First-principles data

According to binary-encounter-Bethe (BEB) theory on Hartree-Fock orbitals with an ωB97M-V threshold, gaseous Re(OMe) (name: methoxorhenium) (remark: not checked against measurements; Hartree-Fock's electronic state may differ from DFT's) has a peak total electron-impact ionization cross section of 9.71 Å² and an electron energy at the peak of the ionization cross section of 72 eV. At the binary-encounter-Bethe (BEB) theory on Hartree-Fock orbitals with an ωB97M-V threshold level, gaseous Mg(SiH3)Cl (name: chloro(silyl)magnesium) (remark: not checked against measurements) shows a peak total electron-impact ionization cross section of 10.6 Å² and an electron energy at the peak of the ionization cross section of 58 eV. According to binary-encounter-Bethe (BEB) theory on Hartree-Fock orbitals with an ωB97M-V threshold, gaseous Hf(NH2)2 (name: diamidohafnium) (remark: not checked against measurements; Hartree-Fock's electronic state may differ from DFT's; the spin-orbit correction may lower a closed shell slightly too much) has a peak total electron-impact ionization cross section of 10.8 Å² and an electron energy at the peak of the ionization cross section of 63 eV. According to binary-encounter-Bethe (BEB) theory on Hartree-Fock orbitals with an ωB97M-V threshold, gaseous CHFClI (name: chlorofluoroiodomethane) (remark: not checked against measurements) has a peak total electron-impact ionization cross section of 10.6 Å² and an electron energy at the peak of the ionization cross section of 70 eV. At the binary-encounter-Bethe (BEB) theory on Hartree-Fock orbitals with an ωB97M-V threshold level, gaseous AsOBr2 (name: dibromooxoarsenic) (remark: not checked against measurements; its ionization threshold is unsure) shows a peak total electron-impact ionization cross section of 11.6 Å² and an electron energy at the peak of the ionization cross section of 68 eV. At the binary-encounter-Bethe (BEB) theory on Hartree-Fock orbitals with an ωB97M-V threshold level, gaseous SiMe3F (name: fluorotrimethylsilane) (remark: not checked against measurements) shows a peak total electron-impact ionization cross section of 12.4 Å² and an electron energy at the peak of the ionization cross section of 78 eV. At the binary-encounter-Bethe (BEB) theory on Hartree-Fock orbitals with an ωB97M-V threshold level, gaseous WCl5(OiPr) (name: pentachloro(isopropoxo)tungsten) (remark: not checked against measurements; Hartree-Fock's electronic state may differ from DFT's) shows a peak total electron-impact ionization cross section of 27.8 Å² and an electron energy at the peak of the ionization cross section of 75 eV. At the binary-encounter-Bethe (BEB) theory on Hartree-Fock orbitals with an ωB97M-V threshold level, gaseous PH2(SiMe3) (name: (trimethylsilyl)phosphine) (remark: not checked against measurements) shows a peak total electron-impact ionization cross section of 16.3 Å² and an electron energy at the peak of the ionization cross section of 67 eV.